an isolated Ru adatom on Cu(111) with 25% Pd in the top layer was studied in transition-state theory on PBEsol with r2SCAN+rVV10's prefactor (remark: not checked against measurements; the added element's arrangement is assumed), where its surface-diffusion hop rate per path, lowest-barrier direction, 25 °C equals 1e+08 s⁻¹, its surface-diffusion hop rate per path, lowest-barrier direction, 100 °C equals 7.2e+08 s⁻¹, its surface-diffusion hop rate per path, lowest-barrier direction, 250 °C equals 6.5e+09 s⁻¹ and its surface-diffusion hop rate per path, lowest-barrier direction, 400 °C equals 2.2e+10 s⁻¹.